Calculated properties

Task: estimate the RPBE//rev-vdW-DF2 result for MoOCl2* dissociation to MoCl2* + O* at the (110) surface of molybdenum (remark: the saddle has no imaginary mode on a rigid slab).
Answer: energy barrier for the surface reaction from the adsorbed initial state 0.04 eV

Task: estimate the RPBE//rev-vdW-DF2 result for the reaction CH3C(C)O* → CH3CO* + C* on Ru(0001).
Answer: energy barrier for the surface reaction from the adsorbed initial state 0.51 eV